Calculated properties

| crystal | symmetry | case | theory | remark | maximum site-projected spin moment [μB] | observed |
|---|---|---|---|---|---|---|
| ordered In$_{0.2}$Al$_{0.8}$As$_{0.2}$Sb$_{0.8}$ | R3m, no. 160 | neutral aluminum antisite on the arsenic site (AlAs), 70-atom supercell | HSE06 | - | 0.120 | - |
| ordered MgMnTe$_{0.5}$Se$_{1.5}$ | Fmm2, no. 42 | - | HSE06 | not the ground state | 4.489 | - |
| CuNb2O6 | P-1 | (100) surface, 3.6 Å film | GGA-PBEsol | not the ground state | 0.588 | - |
| GeCr$_2$VSe$_6$ | R3, no. 146 | neutral interstitial hydrogen (H$_{i}$), 40-atom supercell | GGA-PBEsol | doubtful: the result may have an error that comes from the set-up or the analysis | 2.804 | - |
| MnVP$_2$O$_8$F$_2$ | P-1, no. 2 | - | r²SCAN | - | 3.423 | - |
| MnBeSe$_2$ | P-4m2, no. 115 | - | SCAN | - | 4.308 | - |
| CoCrS$_2$Br$_2$ | P2$_1$/m, no. 11 | isolated sheet, number of layers: 1 | vdW-DF | - | 2.842 | - |
| CoPd | P3m1, no. 156 | lithium on the palladium site (LiPd) (site 3 of 6), 16.7% Li-doped | HSE06 | - | 2.370 | - |
| orthorhombic CuGeO$_3$ | - | isolated sheet, number of layers: 1 | rVV10 | not the ground state; doubtful | 0.624 | - |
| TaAgS$_2$ | P6$_3$/mmc, no. 194 | neutral tantalum vacancy (VTa), 32-atom supercell | B3PW91 | - | 0.142 | - |
| MgTa$_2$O$_6$ | P4$_2$/mnm, no. 136 | rhenium on the tantalum site (ReTa), sublattice concentration 1/8 | r²SCAN | doubtful | 1.101 | - |
| PuP | Fm-3m, no. 225 | - | HSE06 | - | 4.892 | ordered moment = 0.71 μB (for Pu) |